At the PET-MAD (a learned potential, unrelaxed) level, substitutional In on Si site 4 (1 Ti and 4 Si neighbors) in layer 3 of the a-Ti0.50Si0.50/Si interface (sample 1) shows an energy of segregation from the bulk of -0.782 eV.
At the r2SCAN (VASP, relaxed) level, substitutional As on Ge site 5 (2 Ti, 2 Ge and 2 Si neighbors) in the amorphous Ti0.50(Si,Ge)0.50 contact film on Si0.5Ge0.5 (sample 11) shows an energy of segregation from the bulk of -0.877 eV, an electron Schottky barrier shift Δφ_Bn of -0.0251 eV and a ΔV on dopant incorporation of 1.52 Å³.
At the r2SCAN (VASP, relaxed) level, the S-for-Ge substitution at site 4 in plane 1 of the a-Ti0.50(Si,Ge)0.50-on-Si0.5Ge0.5 contact (coordination 3 Ti + 2 Ge + 1 Si, sample 22) shows an energy of segregation from the bulk of -1.78 eV, an electron Schottky barrier shift Δφ_Bn of -0.0984 eV and a ΔV on dopant incorporation of 4.15 Å³.
According to PET-MAD (a learned potential, unrelaxed), S substituting for Si in the film (site 3, 6 Ti and 1 Si neighbors) of the amorphous Ti0.50Si0.50/Si contact (wide sample 8) has an energy of segregation from the bulk of -2.17 eV.
At the r2SCAN (VASP, relaxed) level, Si-site Se at the junction of amorphous Ti0.50Si0.50 with Si (wide sample no. 1, plane 3, site no. 8, local environment: 1 Ti, 4 Si) shows an energy of segregation from the bulk of -1.35 eV, an electron Schottky barrier shift Δφ_Bn of -0.136 eV and a ΔV on dopant incorporation of -0.800 Å³.
According to HSE06 + SOC, S for Si in plane 1 (site 1, with 4 Si as neighbours) at a contact of amorphous Pt0.50Si0.50 on Si, sample 1 has an energy of segregation from the bulk of -1.73 eV and an electron Schottky barrier shift Δφ_Bn of -0.503 eV.
At the r2SCAN (VASP, relaxed) level, P for Ge in plane 4 (site 4, with 3 Ge and 1 Si as neighbours) at a contact of amorphous Ti0.50(Si,Ge)0.50 on Si0.5Ge0.5, sample 4 shows an energy of segregation from the bulk of -0.285 eV, an electron Schottky barrier shift Δφ_Bn of -0.473 eV and a ΔV on dopant incorporation of 5.37 Å³.
At the r2SCAN (VASP, relaxed) level, the As-doped a-Ti0.50Si0.50/Si contact (wide-cell sample 5, dopant on Si site 1 in plane 4, with 4 Si neighbors) shows an energy of segregation from the bulk of -0.476 eV, an electron Schottky barrier shift Δφ_Bn of -0.459 eV and a ΔV on dopant incorporation of 0.683 Å³.